First-principles data

rhombohedral Al2NP (R3m, rhombohedral), (11-20)-oriented surface, film 8.7 angstroms in thickness; LAK; electron affinity 3.88 eV